Computed values

pristine α-Al₂O₃(0001), intact adsorbed MoF6, adsorption density 0.73 nm⁻²
functional: r2SCAN on r2SCAN+rVV10 geometries
remark: partly dissociated, with a bond stretched by over 18%; at best metastable, as a reacted form is lower; a bond of the surface opens
change in the vacuum energy level from the adsorbate-free to the adsorbate-covered surface: 0.68 eV

amorphous InGaZnO4 of low density (5.53 g/cm³), Zn atom (bonded to 4 O and 1 H; to 4 O without the defect; 2.19 Å from the defect) at interstitial H (charge -1; as H on metal; nearest metals Zn at 1.7 Å, Ga at 1.8 Å, Zn at 2.2 Å, Ga at 2.9 Å and Ga at 3.1 Å)
functional: DFT-r2SCAN
remark: not checked against measurements; a learned potential made the glass; usually not the lowest form at this charge; without the cell's charged background, about 0.2 eV higher per unit of positive charge; with the core hole its sign may differ
ΔE_B(Zn 1s, initial state) with respect to the pristine-film Zn average: 0.11 eV
defect-induced initial-state shift in the Zn 1s binding energy of the same atom: -0.04 eV

beta-gallium oxide, Nᵢ, charge +1, spin 1, about Cs symmetry, nucleus: O with 4 Ga at 1.89 to 2.10 Å, 2.81 Å from the atom with the most spin, mean of 2 alike
functional: r2SCAN on HSE06 geometries
remark: in a test radical the isotropic part was over 25% off the all-electron value
¹⁷O A_iso: -5.83 MHz
oxygen-17 anisotropic hyperfine constant b, defined by A∥ = a + 2b: -2.54 MHz

reaction Ir(CH2CHCHCH2)(Cp)* + O* → Ir(cyclo[CCHCHCHCH])(CH2CHCHCH2)* + OH* on Ir(111)
functional: harmonic transition-state theory on rev-vdW-DF2
remark: this method missed its lab check on barriers; a lower path, on which other bonds change too, may exist
log10 of the forward rate constant in s⁻¹ at 200 °C, per site at unit coverages: 6.3
log10 of the forward rate constant in s⁻¹ at 300 °C, per site at unit coverages: 7.5
log10 of the forward rate constant in s⁻¹ at 400 °C, per site at unit coverages: 8.4
log10 of the reverse reaction rate per site in s⁻¹ at unit coverages and 300 °C: -16.9

polar orthorhombic (Pca21) HfO2 with Ti on 3.12% of the cation sites, stress-free, one quasi-random Hf31TiO64 cell, uniform polarization reversal with oxygen crossing the cation planes, through Pbcm
functional: r2SCAN+rVV10
remark: this method missed its lab check; real films switch at far lower fields
intrinsic coercive field from the maximum slope of the switching path, forward: 16.9 MV/cm
intrinsic coercive field from max. dE/dP along the path, backward switching: 16.9 MV/cm

zincblende Si₀.₅Ge₀.₅ (F4̄3m), Vac(Ge)-Fᵢ pair, ordered alloy, total magnetic moment 0 μB for q = +1 and 1 μB for q = 0
functional: HISS
remark: the same atoms are lower as another defect; one charge is never the lowest (negative U)
ΔQ in the one-dimensional configuration coordinate diagram (+1/0): 2.69 amu^½ Å
largest atom displacement on changing charge state, +1/0: 0.23 angstrom

N dangling bond (backed by two Si) near the interface of Si₃N₄ on Si(001), 1.6 Å into the amorphous Si3N4 from interface 1, total charge +1, reaction: N-H + H in a bond of the channel → bare N + H2
functional: DFT-HSE06
remark: one path at one site in one model; the atom ends bonded to another, not bare; not checked against measurements
reverse barrier: 1.27 eV
reaction energy (negative = exothermic): 1.34 eV

monoclinic ZrO2 (P21/c), Ge on Zr's site, charge -1, spin 1/2, about C1 symmetry, nucleus: O with 3 Zr at 2.10 to 2.20 Å, 2.47 Å from the atom with the most spin
functional: DD-PBE0 on HSE06 geometries
remark: this charge is never the stable one
¹⁷O A_iso: -32.9 MHz
oxygen-17 anisotropic hyperfine constant b, defined by A∥ = a + 2b: -7.65 MHz
nuclear quadrupole coupling constant of ¹⁷O: -0.74 MHz
net unpaired spin inside the atomic Voronoi polyhedron: 0.058 electrons

amorphous In-Ga-Zn-O (In:Ga:Zn = 1:3:2), 12 O atoms (those within 4 Å of the defect) at an O vacancy holding one H (charge +1; as H on metal; the missing O was bonded to 1 In and 2 Ga; nearest metals Ga at 1.8 Å, In at 2.1 Å, Ga at 2.8 Å, Ga at 3.2 Å and Ga at 3.2 Å)
functional: DFT-r2SCAN
remark: not checked against measurements; a learned potential made the glass; without the cell's charged background, about 0.2 eV higher per unit of positive charge
mean O 1s ΔBE (initial state, same atoms, defective minus defect-free): -0.08 eV

gas-phase reaction WOI₂⁻ → WI₂ + O⁻
functional: ωB97M-V//ωB97X-D3(BJ)
remark: not checked against measurements
0 K dissociation energy: 8.25 eV

aqueous conversion of [Mn(NH3)3(H2O)3]²⁺ (octahedral, sextet) to [Mn(NH3)3(H2O)2]²⁺ (trigonal bipyramidal, sextet), water in the balanced reaction taken as liquid
functional: ωB97M-V/SMD//B3LYP-D4 with no outer waters
remark: not checked against measurements
Gibbs energy change under standard-state conditions at 25 °C: 11.7 kJ mol⁻¹

ytterbium-doped Hf₀.₅Zr₀.₅O₂ in the polar Pca2_1 phase, Yb on 6.25% of cation sites with compensating V_O on 1.56% of O sites, zero stress, one Hf₁₅Zr₁₅Yb₂O₆₃ special quasirandom structure (SQS)
functional: DFT (LDA)
remark: not checked against measurements
bulk modulus K (VRH): 227 GPa
arithmetic mean of the Voigt and Reuss shear moduli: 106 GPa

aqueous conversion of [ZnCl(H2O)5]⁺ (octahedral, singlet) to [ZnCl(H2O)3]⁺ (tetrahedral, singlet), water in the balanced reaction taken as liquid
functional: ωB97M-V/SMD//B3LYP-D4 with no outer waters
remark: not checked against measurements
Gibbs energy change under standard-state conditions at 25 °C: 6.1 kJ mol⁻¹

the gas-phase dissociation MoO2Cl2(NHMe2)⁻ → MoO2Cl(NHMe2) + Cl⁻
functional: ωB97M-V//ωB97X-D3(BJ)
remark: not checked against measurements
0 K dissociation energy: 1.97 eV

bare Mo(110) slab, reaction [C2H3O]* + Hf(NMe2)4 → NMe2* + [C2H3O]Hf(NMe2)3* (Hf(NMe2)4 = tetrakis(dimethylamido)hafnium) at a full inhibitor layer of acetic acid (bound by AcOH → C2H3O* + O* + ½ H2; 3.9 per nm²), A = 1.54 nm², P = 10 Pa
functional: transition-state theory on optB88-vdW//r2SCAN+rVV10
remark: not checked against measurements; the product can fall back, so it assumes a further step that takes 1 s; with estimated vibrations
log10(net TOF / s⁻¹) at 150 °C, without competing reactions: -9.8
log10(net TOF / s⁻¹) at 250 °C, without competing reactions: -11.6
log10(net TOF / s⁻¹) at 350 °C, without competing reactions: -12.8

gaseous Ir(CO), name: carbonyliridium
functional: ωB97M-V//ωB97X-D3(BJ)
energy of the relaxed cation relative to the cation at the neutral geometry: -0.13 eV
change in anion energy upon geometry optimization from the neutral structure: -0.11 eV

cubic diamond (carbon), Ge(C)-O(C) pair, lowest-energy configuration for each charge state
functional: DD-r2SCAN
lowest eigenvalue of the elastic dipole tensor in charge state 0 (positive for lattice expansion): 10.2 eV
intermediate eigenvalue of the elastic dipole tensor in charge state 0 (positive for lattice expansion): 33.4 eV
maximum eigenvalue of the elastic dipole tensor P_ij for q = 0 (positive = expansive): 65.4 eV

Al-doped SiGe (F-43m, 3.7×10²⁰ cm⁻³, 1.56% of Ge sites substituted), long-range-ordered alloy, regularly spaced neutral dopants, constrained to the pristine r2SCAN cell, no SO coupling
functional: DFT-r2SCAN
remark: not checked against measurements
impurity scattering potential for holes (rms matrix element times cell volume) at q = 0.49 Å⁻¹ and 0.26 eV from the valence band edge: 47 eV Å³

gas-phase reaction Si(NEt2)(OMe)3 → Si(NHEt)(OMe)3 + C2H4
functional: PBE0-D3(BJ)
modulus of the imaginary harmonic frequency of the transition structure: 761 cm-1
breaking C-H bond length in the transition state: 1.773 angstrom
breaking N-C bond length in the transition state: 1.584 angstrom
N-H distance of the forming bond at the TS: 1.120 angstrom

electron-induced loss of a singly charged fluorine cation from gas-phase CF₃CHFCHF₂ leaving neutral CHF₂CHCF₃ and 2 free electrons, parent molecule: 1,1,1,2,3,3-hexafluoropropane
functional: CCSD(T)//ωB97X-D3(BJ)
E_th (thermochemical, 0 K): 22.02 eV

gas-phase reaction HfF4(PMe3) → HfF4 + PMe3
functional: ωB97M(2)//PBE0-D3(BJ)
remark: not checked against measurements
bond strength as the dissociation enthalpy at T = 298 K: 88.1 kJ mol⁻¹

zinc-blende GaAs (F-43m), interstitial Ir, net spin 1 μB at charge +2 and 2 μB at charge +1
functional: r2SCAN + one-dimensional multiphonon theory with HSE06 coupling
remark: the spin is unsure; from an extrapolated curve; such values missed their lab check badly, and real capture can be far faster
direct multiphonon-emission cross section for valence-band hole capture at 300 K, q = +1: 2e-15 cm²

CoSi (P213), jump of one host Si atom into a neighboring Si vacancy, 2.71 Å jump with fractional vector -0.19, 0.31, 0.5
functional: DFT-r2SCAN
remark: not checked against measurements; not relaxed in its magnetic state
migration energy E_m: 1.07 eV

Cu in fcc Rh (at the Σ7 (321)[1̄11] STGB), number of solute atoms per unit GB area = 1.23 nm⁻²
functional: DFT-r2SCAN
remark: this method missed its lab check
most negative segregation energy among the sites, from the most stable site in bulk Rh (negative = attractive): -0.19 eV

Si (silicon), B(Si)-Zn(Si) pair, charge 0, spin 1/2, about Cs symmetry, nucleus: Zn with 3 Si at 2.34 to 2.42 Å, part of the defect, 2.42 Å from the atom with the most spin
functional: DD-PBE0 on HSE06 geometries
remark: the ground state is unsure; probably depends on the cell's size; the isotropic part lacks core polarization
⁶⁷Zn Fermi contact parameter a: -15.4 MHz
⁶⁷Zn anisotropic hyperfine constant b (A∥ = a + 2b): 8.44 MHz

rutile SnO2 (P42/mnm), Sr on Sn's site
functional: DFT-HSE06
remark: the host's gap may be too narrow
trap level E_t − E_v (2+/+): 0.57 eV
trap depth E_c − E_t (2+/+): 2.29 eV
trap level E_t − E_v (+/-): 0.76 eV
trap depth E_c − E_t (+/-): 2.10 eV
trap level E_t − E_v (-/2-): 1.13 eV
trap depth E_c − E_t (-/2-): 1.73 eV

monoclinic ordered In₀.₁₂₅Al₀.₈₇₅N (Cm), Moᵢ, alloy with an ordered atomic arrangement
functional: r2SCAN with HSE06 band edges
remark: a lower state may be missing; an unsure finite-size correction
ZPL energy for electron capture by the +3 charge state: 2.66 eV
lattice relaxation energy for electron capture by the +3 charge state: 0.59 eV
average vibrational quantum for electron capture by a centre of charge +3: 80 meV
lower bound on the Huang–Rhys factor S for electron capture in charge state +3: 7.4
classical electron capture barrier for charge state +3: 1.82 eV
PL band width W(300 K) for electron capture by the +3 state: 0.54 eV

SiO2 on diamond(111), O atom (bonded to 2 Si at 1.61 to 1.62 Å with an angle of 136°; 5.2 Å into the amorphous SiO2 from the interface) in a stack
functional: HSE06 ΔSCF
remark: atoms' shifts narrowly missed their lab check; one small model of the interface
core-level shift (CLS) of O 1s from its mean binding energy at interior sites of the amorphous SiO₂: -0.11 eV

isolated system of one neutral helium atom and one neutral palladium atom, lowest-lying state found, measured from the free-atom dissociation limit
functional: scalar-relativistic LDA
remark: not checked against measurements
E_int at R = 0.3 Å: 809.8 eV
E_int at R = 0.35 Å: 560.8 eV
E_int at R = 0.4 Å: 393.8 eV
E_int at R = 0.45 Å: 280.7 eV
E_int at R = 0.5 Å: 203.2 eV
E_int at R = 0.6 Å: 111.5 eV

wz-Ga₀.₇₅Sc₀.₂₅N with a cation-site Y concentration of 8.33%, cell and ions relaxed to zero stress, one Ga₃₂Sc₁₂Y₄N₄₈ SQS cell, single ferroelectric domain
functional: r2SCAN+rVV10
remark: this method missed its lab check
piezoelectric modulus d33: 14.7 pm/V
piezoelectric modulus d31: -5.7 pm/V
piezoelectric modulus d15: -4.0 pm/V
effective d33,f of a film clamped by its substrate, along c: 8.62 pm/V

cadmium-doped Hf₀.₅Zr₀.₅O₂ in the polar Pca2_1 phase, Cd on 3.12% of cation sites with compensating V_O on 1.56% of O sites, zero stress, one Zr₁₆Hf₁₅CdO₆₃ special quasirandom structure (SQS)
functional: DFT-PBEsol
remark: not checked against measurements
bulk modulus K (VRH): 209 GPa
arithmetic mean of the Voigt and Reuss shear moduli: 101 GPa

aqueous cleavage of the Si-Si bond of Si(OSiH3)2(SiH3)-SiH3 (a cluster model of silicon under its native oxide) by HF, extra explicit waters: 3, etchant: 1 M, mechanism: associative
functional: ωB97M-V/SMD//B3LYP-D4
remark: this method missed its lab check; the change with temperature is unreliable
Δ‡G at 80 °C (greatest increase from the reactants or any preceding local minimum): 86.6 kJ mol⁻¹
lg(k/s⁻¹) per bond from Eyring theory at 80 °C and c(etchant) = 1 mol/L: 0.1